Calculated properties

## In2IrMg4Rh [P-6m2, No. 187]
r2SCAN results
Rh 4d partial density of states at the Fermi level per eV per Rh atom: 0.55
Ir 5d partial density of states at the Fermi level per eV per Ir atom: 0.58
In 5s partial density of states at the Fermi level per eV per In atom: 0.077
In 5p partial density of states at the Fermi level per eV per In atom: 0.80

## Sc2Zn16Al [R3m]
r2SCAN results
Sc 3d partial density of states at the Fermi level per eV per Sc atom: 0.66
Zn 3d partial density of states at the Fermi level per eV per Zn atom: 0.005
Al 3p partial density of states at the Fermi level per eV per Al atom: 0.18

## Co3Sc2Si4 [Cmce, No. 64]
r2SCAN results
Sc 3d partial density of states at the Fermi level per eV per Sc atom: 0.47
Co 3d partial density of states at the Fermi level per eV per Co atom: 0.72
Si 3p partial density of states at the Fermi level per eV per Si atom: 0.21

## B3MoV [Cmcm, No. 63]
r2SCAN results
V 3d partial density of states at the Fermi level per eV per V atom: 0.72
Mo 4d partial density of states at the Fermi level per eV per Mo atom: 0.68
B 2p partial density of states at the Fermi level per eV per B atom: 0.083

## Ga4NiV3 [Pmn21, No. 31]
r2SCAN results
V 3d partial density of states at the Fermi level per eV per V atom: 0.65
Ni 3d partial density of states at the Fermi level per eV per Ni atom: 0.43
Ga 4s partial density of states at the Fermi level per eV per Ga atom: 0.016
Ga 4p partial density of states at the Fermi level per eV per Ga atom: 0.13

## Ag4Au2Sn [C2/m, No. 12]
r2SCAN results
Ag 4d partial density of states at the Fermi level per eV per Ag atom: 0.037
Au 5d partial density of states at the Fermi level per eV per Au atom: 0.054
Sn 5s partial density of states at the Fermi level per eV per Sn atom: 0.087
Sn 5p partial density of states at the Fermi level per eV per Sn atom: 0.37

## Ca3MgN2 [C2/m, No. 12]
r2SCAN+rVV10 results
Ca 3d partial density of states at the Fermi level per eV per Ca atom: 0.21
N 2p partial density of states at the Fermi level per eV per N atom: 0.10

## Hf3NZn [C2/m, No. 12]
r2SCAN results
Hf 5d partial density of states at the Fermi level per eV per Hf atom: 0.42
Zn 3d partial density of states at the Fermi level per eV per Zn atom: 0.012
N 2p partial density of states at the Fermi level per eV per N atom: 0.068